We ran dielectric-dependent range-separated hybrid r2SCAN on the in-plane V_Te–V_Te complex in freestanding single-layer 2H-MoTe₂ (remark: such values missed their lab check) and found that its ε(+/0) − Ev is 0.24 eV, its Ec − ε(+/0) is 1.66 eV, its ε(+1/0) − E_vac is -5.16 eV, its ε(0/−) − Ev is 1.05 eV, its Ec − ε(0/−) is 0.85 eV and its ε(0/-1) − E_vac is -4.35 eV.

We ran G0W0@r2SCAN + r2SCAN relaxation energies on C in an interstitial position in gallium(III) phosphide (GaP) (remark: a lower state may be missing; a charge may not be stable; not converged with the cell's size; not checked against measurements) and found that its ε(−/2−) − Ev is 2.31 eV.

We ran DD-RSH-CAM on Bi on Al's site in zinc-blende AlAs (F-43m) (remark: spin-orbit coupling matters here, and is left out) and found that its ε(2+/+) − Ev is 0.67 eV, its Ec − ε(2+/+) is 1.57 eV, its ε(+/0) − Ev is 1.19 eV and its Ec − ε(+/0) is 1.05 eV.

We ran DD-RSH-CAM on a Ni atom occupying a C lattice site in 4H-silicon carbide (on the 2a site with 4 Si neighbours at a mean 1.89 Å) (remark: less sure for a partly filled d or f shell; this method missed its lab check) and found that its ε(2+/+) − Ev is 1.72 eV, its Ec − ε(2+/+) is 1.61 eV, its ε(+/0) − Ev is 2.10 eV, its Ec − ε(+/0) is 1.24 eV, its ε(0/−) − Ev is 2.89 eV and its Ec − ε(0/−) is 0.45 eV.

We ran HSE06 hybrid DFT on W in an interstitial position in anatase titania (remark: a lower state may be missing; spin-orbit coupling matters here, and is left out; less sure for a partly filled d or f shell; a charge may not be stable; the host's gap is unsure; this method missed its lab check) and found that its ε(4+/3+) − Ev is 3.29 eV, its Ec − ε(4+/3+) is 0.40 eV, its ε(3+/2+) − Ev is 3.40 eV and its Ec − ε(3+/2+) is 0.28 eV.

We ran r2SCAN with HSE06 band edges on Pd in an interstitial position in monoclinic zirconium oxide (remark: a lower state may be missing; less sure for a partly filled d or f shell; an unsure finite-size correction; the carriers may be the host's own; a charge may not be stable; the host's gap may be too narrow) and found that its ε(4+/3+) − Ev is 0.46 eV and its Ec − ε(4+/3+) is 4.75 eV.

When substitutional defect Ru_Mo in an unsupported 2H-MoS₂ sheet one monolayer thick is calculated with r2SCAN+rVV10 + SOC (remark: such values missed their lab check), the ε(0/−) − Ev is 1.80 eV, the Ec − ε(0/−) is -0.07 eV and the ε(0/-1) − E_vac is -4.33 eV.

When Cu in an interstitial position in rutile stannic oxide is calculated with G0W0@r2SCAN + r2SCAN relaxation energies (remark: a lower state may be missing; less sure for a partly filled d or f shell; the host's gap may be too narrow; a doubtful quasiparticle; not converged with the cell's size; not checked against measurements), the ε(2+/+) − Ev is 3.21 eV.

We ran DD-r2SCAN on a Co atom occupying a Ga lattice site in gallium(III) nitride (GaN) (net spin 5 μB at charge +1 and 4 μB at charge 0) and found that its ε(+/0) − Ev is 0.36 eV and its Ec − ε(+/0) is 3.33 eV.

When a Pb atom occupying a Si lattice site in α-quartz silicon dioxide is calculated with HSE06 hybrid DFT (remark: spin-orbit coupling matters here, and is left out; a charge may not be stable; the host's gap may be too narrow), the ε(0/−) − Ev is 4.73 eV, the Ec − ε(0/−) is 3.09 eV, the ε(−/2−) − Ev is 4.85 eV and the Ec − ε(−/2−) is 2.98 eV.

We ran r2SCAN meta-GGA on interstitial oxygen in low-density amorphous InGaZnO₄ (4.75 g/cm³) (mean over sites) (remark: a learned potential made the glass; not checked against measurements, and a related check on crystals missed) and found that its ε(0/2−) − Ev is 0.50 eV.

We ran r2SCAN meta-GGA on a complex of a N atom occupying an O lattice site and H in an interstitial position in polar orthorhombic hafnium dioxide (Pca2₁) (in its lowest form at each charge) (remark: its two charges lie on unlike sites or axes; not checked against measurements) and found that its ε(0/2−) − Ev is 3.78 eV, its ∂(ε(0/-2) − E_VBM)/∂P is 13 meV/GPa and its linear pressure coefficient of E_CBM − ε(0/-2) is -2 meV/GPa.

We ran DD-r2SCAN on N on O's site next to interstitial H in MgO (Fm-3m) (in its lowest form at each charge) (remark: not checked against measurements) and found that its ε(+/0) − Ev is 1.87 eV, its ∂(ε(+1/0) − E_VBM)/∂P is -8 meV/GPa and its linear pressure coefficient of E_CBM − ε(+1/0) is 72 meV/GPa.

When a P atom occupying an Al lattice site in CuAu-ordered Ga₀.₅Al₀.₅As (P4̄m2) (an ordered alloy) is calculated with DD-RSH-CAM, the ε(2+/+) − Ev is 0.88 eV, the Ec − ε(2+/+) is 1.15 eV, the ε(+/0) − Ev is 1.14 eV, the Ec − ε(+/0) is 0.89 eV, the ε(0/−) − Ev is 1.90 eV and the Ec − ε(0/−) is 0.13 eV.

When a complex of a missing O atom and H in an interstitial position in hafnon (hafnium orthosilicate) (in its lowest form at each charge) is calculated with r2SCAN meta-GGA (remark: not checked against measurements), the ε(2−/3−) − Ev is 5.65 eV, the ∂(ε(-2/-3) − E_VBM)/∂P is 18 meV/GPa and the linear pressure coefficient of E_CBM − ε(-2/-3) is 6 meV/GPa.

We ran DD-RSH-CAM on a Sc atom occupying a La lattice site in hexagonal lanthanum(III) oxide (remark: less sure for a partly filled d or f shell; r2SCAN misplaces the host's 4f levels; a charge may not be stable; the host's gap may be too wide) and found that its ε(0/−) − Ev is 5.61 eV, its Ec − ε(0/−) is 0.67 eV, its ε(−/2−) − Ev is 5.64 eV and its Ec − ε(−/2−) is 0.64 eV.

When an Y atom occupying a Si lattice site in β-silicon nitride (P6₃/m) (net spin 1 μB at charge 0 and 0 μB at charge -1) is calculated with HSE06 hybrid DFT, the ε(0/−) − Ev is 0.64 eV and the Ec − ε(0/−) is 5.13 eV.

We ran r2SCAN with HSE06 band edges + a hydrogenic model with r2SCAN's band mass on a substitutional P atom in silicon (Si) (remark: this method missed its lab check) and found that its ε(+/0) − Ev is 1.11 eV and its Ec − ε(+/0) is 0.03 eV. Experimentally, Si (Fd-3m) has a defect level above the valence band of 1.056 eV (for P, donor) and a defect level below the conduction band of 0.045 eV (for P, donor, 0/+).

We ran r2SCAN meta-GGA on a substitutional Ni atom in carbon (C) (Fd3̄m) (net spin 2 μB at charge 0 and 3 μB at charge -1) (remark: the spin is unsure; this method missed its lab check) and found that its ε(0/−) − Ev is 2.25 eV and its Ec − ε(0/−) is 2.11 eV. Experimentally, C (diamond, Fd-3m) has a defect level above the valence band of 3 eV (for Ni, substitutional Ni, 0/- transition (acceptor), photo-EPR).

We ran DD-RSH-CAM on As in an interstitial position in ordered Hf₀.₅Zr₀.₅O₂ (P2₁) (an ordered alloy) (remark: a lower state may be missing; an unsure finite-size correction; this method missed its lab check) and found that its ε(5+/3+) − Ev is 3.00 eV and its Ec − ε(5+/3+) is 3.74 eV.

We ran DD-PBE0 on r2SCAN geometries on an extra Bi atom in hydrogenated amorphous silicon carbonitride (SiCN:H) with 39% H (mean over cells' lowest sites) (remark: not checked against measurements; the glass is a bond-switching model) and found that its ε(3+/2+) − Ev is 0.67 eV, its ε(2+/+) − Ev is 1.24 eV, its ε(+/0) − Ev is 2.13 eV and its ε(0/−) − Ev is 3.47 eV.

When an interstitial S atom inside a free-standing 2H-WS₂ monolayer at +4% biaxial strain is calculated with HSE06 hybrid DFT (remark: the same atoms are lower as another defect; a charge is only barely stable; such values missed their lab check), the ε(+/0) − Ev is 0.02 eV, the Ec − ε(+/0) is 1.36 eV and the ε(+1/0) − E_vac is -5.87 eV.

When a B atom occupying a Mo lattice site in 2H-molybdenum diselenide is calculated with r2SCAN+rVV10 with HSE06 band edges (remark: a lower state may be missing; this method missed its lab check), the ε(0/−) − Ev is 0.61 eV and the Ec − ε(0/−) is 0.79 eV.

We ran dielectric-dependent range-separated hybrid r2SCAN on substitutional Bi on the Ga site in freestanding GaS monolayer (remark: such values missed their lab check) and found that its ε(2+/+) − Ev is 0.68 eV, its Ec − ε(2+/+) is 3.62 eV, its ε(+2/+1) − E_vac is -6.66 eV, its ε(+/0) − Ev is 1.19 eV, its Ec − ε(+/0) is 3.10 eV and its ε(+1/0) − E_vac is -6.15 eV.

When Ir on Ga's site in zinc-blende GaAs (F-43m) is calculated with r2SCAN with HSE06 band edges (remark: spin-orbit coupling matters here, and is left out; less sure for a partly filled d or f shell), the ε(+/0) − Ev is 0.55 eV, the Ec − ε(+/0) is 0.81 eV, the ε(0/−) − Ev is 0.99 eV and the Ec − ε(0/−) is 0.37 eV.

We ran rev-vdW-DF2 on substitutional P on the In site in freestanding InSe monolayer (remark: its spin or shape changed in this method; such values missed their lab check) and found that its ε(2+/+) − Ev is -0.03 eV, its Ec − ε(2+/+) is 1.49 eV, its ε(+2/+1) − E_vac is -6.19 eV, its ε(+/0) − Ev is 0.33 eV, its Ec − ε(+/0) is 1.13 eV and its ε(+1/0) − E_vac is -5.83 eV.

When N on an outer site of S in free-standing monolayer TiS3 is calculated with HSE06 hybrid DFT (remark: such values missed their lab check), the ε(0/−) − Ev is 0.53 eV, the Ec − ε(0/−) is 0.56 eV and the ε(0/-1) − E_vac is -5.24 eV.

When a B atom occupying an O lattice site in tetragonal perovskite barium titanium oxide (on the 1b site with 2 Ti neighbours at a mean 2.05 Å) is calculated with DD-RSH-CAM (remark: the perfect host is probably unstable at 0 K; not converged with the cell's size; a charge may not be stable), the ε(3+/2−) − Ev is 3.96 eV, the Ec − ε(3+/2−) is 0.39 eV, the ε(2−/3−) − Ev is 4.11 eV and the Ec − ε(2−/3−) is 0.25 eV.

When Zr_N in free-standing monolayer β-ZrNCl is calculated with rev-vdW-DF2 (remark: depends on the cell's size; the same atoms are lower as another defect; such values missed their lab check), the ε(0/−) − Ev is 2.62 eV, the Ec − ε(0/−) is -0.71 eV and the ε(0/-1) − E_vac is -4.26 eV.

When Cl in an interstitial position in α-gallia is calculated with HSE06 hybrid DFT (remark: a lower state may be missing; the guest may have taken a host atom's site; the host's gap may be too narrow; this method missed its lab check), the ε(+/−) − Ev is 3.15 eV and the Ec − ε(+/−) is 1.48 eV.

When MoSi₂N₄ (monolayer, freestanding) with Mo in place of one inner N atom is calculated with HSE06 hybrid DFT (remark: such values missed their lab check), the ε(+/0) − Ev is 0.22 eV, the Ec − ε(+/0) is 2.06 eV, the ε(+1/0) − E_vac is -5.57 eV, the ε(0/−) − Ev is 1.92 eV, the Ec − ε(0/−) is 0.36 eV and the ε(0/-1) − E_vac is -3.87 eV.

We ran r2SCAN meta-GGA on an extra Ge atom in amorphous Si3N4 (mean over cells' lowest sites) (remark: not checked against measurements; a learned potential made the glass; the guest binds to a flaw of the glass in some cells; a charge between them is left out, as it didn't stay on the guest; inside a band) and found that its ε(4+/2+) − Ev is -0.33 eV.